Computed values

rev-vdW-DF2 predicts that the band of the O-H stretch of hydrogen-bonded OH bonded to two Al (the higher in wavenumber of 2 such; one mode per cell) at the reacting site after the step O-H* + Hf(OMe)4 → O-Hf(OMe)3* + MeOH on hydroxylated α-Al2O3(0001), with 15.3 bridging OH per nm² (1.4 nm² cell) (remark: not checked against measurements; the product may have lower forms) has an IR band intensity per simulation cell (electric field along the surface normal) of 260 km/mol. PBEsol gives the band of the bend of OH bonded to Hf (one mode per cell) at the reacting site before the step O-H* + SiMe2(NMe2)2 → O-SiMe2(NMe2)* + HNMe2 on hydroxylated m-HfO2(-111) (2.3 terminal OH and 2.3 μ-OH per nm²) (1.3 nm² cell) (remark: not checked against measurements; rough, from few k-points) an IIR per cell (in-plane, x + y) of 86 km/mol. rev-vdW-DF2 gives the band of the Si-H stretch of SiH bonded to three Si (4 modes per cell) on OH/H-terminated Si(100)-(2×1) (one of each per dimer, all OH on the same side of the dimer row) (1.2 nm² cell) (remark: not checked against measurements) an IR band intensity per simulation cell (electric field along the surface normal) of 73 km/mol. PBEsol predicts that the band of the rock of CH3 bonded to Si (mixed with the antisymmetric Si-C stretch of CH3 bonded to Si; the 2nd highest in wavenumber of 3 such; 2 modes per cell) at the reacting site after the step O-H* + SiMe3(OEt) → O-SiMe3* + EtOH on SiO2 (amorphous, surface OH: 4.1 nm⁻²) (1.5 nm² cell) (remark: not checked against measurements; one small patch, and a learned potential made the glass; the product may have lower forms; rough, from few k-points) has an IIR per cell (in-plane, x + y) of 72 km/mol.